| Formula | Space group | Case | Method | Remark | Result |
|---|---|---|---|---|---|
| Zn3LaBa | Cmcm, No. 63 | - | r2SCAN+rVV10 | - | shear modulus 10 GPa; elastic modulus 26 GPa |
| SnMg25Se27 | Imm2, No. 44 | Ag_i defect | r2SCAN+rVV10 | may include the filling of a band | Ag–host binding energy for a single guest atom 0.20 eV |
| NdAcON | P4/mmm | (110) surface | r²SCAN | - | work function φ 2.5 eV |
| SrSO4 | Ia-3d | - | GGA-PBEsol | - | computed band gap 3.7 eV |